Calculated properties

We ran DFT-r2SCAN on one oxygen atom introduced into the amorphous Ni$_{50}$Zr$_{50}$ structure (in one cell, at the highest saddle of the easiest endless path, with nearby atoms Ni 1.92, Zr 2.06, Zr 2.10, Zr 2.17 Å away) (remark: a learned potential made the glass) and found that its O Bader charge is -1.34 e, its approximate partial atomic volume of oxygen is 8.0 Å^3 and its largest displacement of any host atom (here Ni) is 0.53 Å.
We ran DFT-r2SCAN on the H–B complex ($\mathrm{H_{i}}$–$\mathrm{B_{Be}}$) in wurtzite BeO (charge 0, atom: O with 3 Be at 1.57 Å, 2.4 Å from the defect) and found that its QTAIM atomic charge of O in the ground state is -1.68 e and its shift in the QTAIM atomic charge of O from its value in the defect-free crystal is 0.04 e.
We ran DFT-r2SCAN on the F–Zr complex ($\mathrm{F_{i}}$–$\mathrm{Zr_{Hf}}$) in monoclinic HfO$_{2}$ (P2$_{1}$/c) (charge -1, atom: O with 2 Hf at 2.06 to 2.12 Å, 1 Zr at 2.10 Å, 1 F at 2.26 Å and 2 O at 2.46 to 2.65 Å, 2.1 Å from the defect) and found that its QTAIM atomic charge of O in the ground state is -1.27 e and its shift in the QTAIM atomic charge of O from its value in the defect-free crystal is 0.02 e.
When a surface O atom (bonded to H and Ga, and to Zr of the adsorbate; 0.2 Å below the adsorbate-free surface's top heavy atom) beside the adsorbed product of the step O-H* + ZrCp(NMe2)3 → O-Zr(C5H5)(NMe2)2* + HNMe2 on OH-covered β-Ga$_{2}$O$_{3}$(010) (terminal hydroxyl density 5.8 nm⁻², bridging hydroxyl density 5.8 nm⁻²) (coverage 0.73 per nm²) is calculated with r²SCAN on r²SCAN+rVV10 geometries (remark: the product may have lower forms), the atoms-in-molecules (AIM) charge on O in the ground state is -1.29 e and the final-state partial charge on O from Bader analysis, including the charge of the core hole is -0.84 e.
When an O atom (bonded to O, and to Ga of the surface) of intact adsorbed O2 on clean (10$\bar{1}$0)-oriented GaN surface (coverage 1.01 per nm²) is calculated with r²SCAN on r²SCAN+rVV10 geometries (remark: less sure, as electrons probably drifted into a level that the hole pulls down), the final-state partial charge on O from Bader analysis, including the charge of the core hole is -0.34 e and the gain in QTAIM electron population of the adsorbate due to the core hole (exaggerates the charge transfer) is 0.52.
When O migration by the interstitial mechanism in MoN (Pnma) (at rest O takes a site of N and pushes that atom out, at the highest saddle for diffusion in three dimensions, O next to 1 N, host N displaced off the lattice sites) is calculated with DFT-r2SCAN, the Bader charge on O is -0.90 e and the Bader atomic volume of oxygen is 7.0 Å^3.
When the vacancy–La complex ($\mathrm{V_{Al}}$–$\mathrm{La_{Al}}$) in sapphire (Al$_{2}$O$_{3}$) (charge -3, atom: O with 2 Al at 1.72 to 1.80 Å and 1 La at 2.06 Å, 2.0 Å from the defect) is calculated with DFT-r2SCAN, the QTAIM atomic charge of O in the ground state is -1.52 e and the shift in the QTAIM atomic charge of O from its value in the defect-free crystal is 0.15 e.
We ran r²SCAN on r²SCAN+rVV10 geometries on an O atom (in CO; bonded to C) of reacted W(CO)6 (split into C5O5W (on Cu) and CO (on Cu)) on clean Cu(100) surface (coverage 0.99 per nm²) (remark: other products may be lower) and found that its atoms-in-molecules (AIM) charge on O in the ground state is -1.06 e, its final-state partial charge on O from Bader analysis, including the charge of the core hole is -0.73 e and its gain in QTAIM electron population of the adsorbate due to the core hole (exaggerates the charge transfer) is 1.02.